Computed values

the reaction Ru(CH2CHCH2)2(cod)* → Ru(CH2CHCH2)(CH2CHCH)(cod)* + H* on Ru(0001) (cod: 1,5-cyclooctadiene) was studied in harmonic transition-state theory on r²SCAN+rVV10//rev-vdW-DF2 (remark: the same calculation in rev-vdW-DF2 missed its lab check on barriers; it probably has a faster way to split), where its base-10 logarithm of the forward reaction rate constant in s⁻¹ at 200 °C equals 11.6, its base-10 logarithm of the forward reaction rate constant in s⁻¹ at 300 °C equals 11.8, its base-10 logarithm of the forward reaction rate constant in s⁻¹ at 400 °C equals 12.0, its 300 °C reverse rate constant per site at unit coverages, log10(k/s⁻¹) equals -16.1 and its common logarithm of the reaction probability per molecule striking the surface from the gas at 300 °C equals 0.0.
Within harmonic transition-state theory on RPBE//rev-vdW-DF2, the surface reaction CH₂CCCHCHCH* + O* ⟶ CH₂CCCHCHC* + OH* on the Rh(211) slab is found to have a log10(kf/s⁻¹) at 200 °C, per site at unit coverages of -0.6, a log10(kf/s⁻¹) at 300 °C, per site at unit coverages of 1.8, a log10(kf/s⁻¹) at 400 °C, per site at unit coverages of 3.4 and a 300 °C reverse rate constant per site at unit coverages, log10(k/s⁻¹) of -2.0.
Within harmonic transition-state theory on rev-vdW-DF2, the reaction MoO2F2* → MoOF2* + O* on Mo(111) (remark: this method missed its lab check on barriers) is found to have a base-10 logarithm of the forward reaction rate constant in s⁻¹ at 200 °C of 5.8, a base-10 logarithm of the forward reaction rate constant in s⁻¹ at 300 °C of 7.1, a base-10 logarithm of the forward reaction rate constant in s⁻¹ at 400 °C of 8.0, a 300 °C reverse rate constant per site at unit coverages, log10(k/s⁻¹) of 6.3 and a common logarithm of the reaction probability per molecule striking the surface from the gas at 300 °C of 0.0.
Within harmonic transition-state theory on r²SCAN+rVV10//rev-vdW-DF2, the reaction cyclo[CH2CH2CH2CH2CH2CH2CH2CH2]* → cyclo[CH2CH2CH2CH2CH2CH2CH2CH]* + H* on Ir(111) (remark: the same calculation in rev-vdW-DF2 missed its lab check on barriers) is found to have a base-10 logarithm of the forward reaction rate constant in s⁻¹ at 200 °C of 7.6, a base-10 logarithm of the forward reaction rate constant in s⁻¹ at 300 °C of 8.5, a base-10 logarithm of the forward reaction rate constant in s⁻¹ at 400 °C of 9.1, a 300 °C reverse rate constant per site at unit coverages, log10(k/s⁻¹) of 6.9 and a common logarithm of the reaction probability per molecule striking the surface from the gas at 300 °C of 0.0.